First-principles data

O-site N with added H close to the a-SiO₂/a-InGaZnO₄ interface, 3.0 Å into the amorphous InGaZnO4 from interface 1
functional: HISS
remark: one site in one model; one charge is only metastable; the glass itself may hold the carrier; the passivant doesn't stay bonded at the defect; includes a wider rearrangement of the stack; an unsure charge correction; its depth differs with its charge; the same calculation in HSE06 missed its lab check
Et − Ev (+5/+4), a-InGaZnO₄: 3.60 eV

o-HfO₂ [#29], substitutional Ta impurity at the Hf site, charge 0, spin 1/2, about C1 symmetry, nucleus: Ta with 7 O at 2.02 to 2.25 Å, part of the defect and with the most spin
functional: HSE
remark: transition-metal guests' couplings missed their lab check; much of the isotropic part may be the PAW potential's error; the PAW potential made test molecules' isotropic parts too large; the electron may be partly the host's own; the orbital term is left out, and may be large; the isotropic part lacks core polarization; in a test radical the isotropic part was over 25% off the all-electron value
A(¹⁸¹Ta) principal component (smallest in magnitude): -357 MHz
A(¹⁸¹Ta) principal component (intermediate in magnitude): -445 MHz
¹⁸¹Ta hyperfine tensor principal value of largest magnitude: -630 MHz

reaction Ti(CH3CH(CH3)O)2* → Ti(CH3CH(CH2)O)(CH3CH(CH3)O)* + H* on Si/Ti-terminated Ti5Si3(0001)
functional: optB88-vdW//rev-vdW-DF2
remark: the same calculation in rev-vdW-DF2 missed its lab check; the program warned about an electronic state
forward activation barrier from the adsorbed reactant: 0.60 eV

the aqueous cleavage of the Sn-O bond of SnF3-OSi(OH)3 (a cluster model of a silicate of Sn) by HF2⁻, 3 further explicit waters, etchant at 1 mol/L, a path on which the metal first binds the new group
functional: ωB97M-V/SMD//B3LYP-D4
remark: this method missed its lab check; includes the metal's uptake of water; the metal may hold too few waters; forms with a further bridge, which can be much lower, were left out
Gibbs free energy of association of the separated reactants into the reactant complex at 25 °C: -138.5 kJ/mol
Gibbs energy of activation Δ‡G for TS1 measured from the isolated reactants (formation of the Sn-F bond, 25 °C): -89.2 kJ/mol
free energy of intermediate 1 (bond not yet cleaved, new ligand other than water bound to the metal) at 25 °C with respect to the separated reactants: -151.8 kJ/mol
ΔG_TS2 (Sn-F bond forming + H transfer, T = 25 °C, relative to the free reactants): -99.7 kJ/mol
ΔG of the second intermediate vs. separated reactants (bond intact, new ligand other than H2O on the metal, 25 °C): -161.8 kJ/mol
G_rel of the 3rd TS (2 H transfers, T = 25 °C, separated reactants as reference): -161.2 kJ/mol

W_Hf defect near the amorphous HfO₂/1L WS₂ interface, 2.2 Å into the amorphous HfO2 from interface 1, at a site bonded to 7 O
functional: HSE06+D3(BJ)
remark: one site in one model; the defect moves or rebonds away from this site
total spin magnetisation in charge state -1: 1 μ_B
minimum bond length at the W atom (W–H bond), charge state -1: 1.686 Å
atomic charge of W in the intrinsic atomic orbital basis, charge state -1: 1.60 e
highest Hirshfeld atomic spin density, on W, q = -1: 0.81 μ_B

alpha-Al₂O₃ [#167], substitutional Ga impurity at the Al site paired with a vacancy on the Al sublattice, charge 0, spin 3/2, about C1 symmetry, nucleus: O with 4 Al at 1.86 to 2.07 Å, 4.82 Å from the atom with the most spin
functional: DD-PBE0 on HSE06 geometries
remark: a state with opposed spins is lower; the ground state is unsure
a_iso(¹⁷O): -12.1 MHz
uniaxial hyperfine constant b of the oxygen-17 nucleus (A∥ = a + 2b): -7.62 MHz
¹⁷O quadrupole coupling constant: 3.32 MHz
N↑ − N↓ in the atom's Voronoi cell: 0.129 electrons

otherwise clean silicon(001) with the 2×1 reconstruction, reaction CH3* + H* → CH4(g) (recombinative desorption) at facing atoms of two dimer rows (Si-CH3 and Ge-H), 2.36 nm² cell
functional: r2SCAN+rVV10
remark: a bare dimer is flat rather than buckled in some state
TS bond length of the new C-H bond: 1.39 Å
TS bond length of the scissile Si-C bond: 2.36 Å
TS bond length of the scissile Ge-H bond: 1.89 Å
TS imaginary frequency (lower bound): 1109 1/cm

reaction Al(CH₃)₂Cl* + NiCl₂* → Al(CH₃)₂Cl₂* + NiCl* on the Al-terminated NiAl(100) surface
functional: harmonic transition-state theory on rev-vdW-DF2
remark: this method missed its lab check on barriers; only an estimate, as no saddle converged; further bonds break past the saddle
log10 k_fwd (s⁻¹ per site, unit coverages) at 200 °C: 9.7
log10 k_fwd (s⁻¹ per site, unit coverages) at 300 °C: 10.2
log10 k_fwd (s⁻¹ per site, unit coverages) at 400 °C: 10.6
log10(k_rev/s⁻¹) at 300 °C, per site at unit coverages: 12.7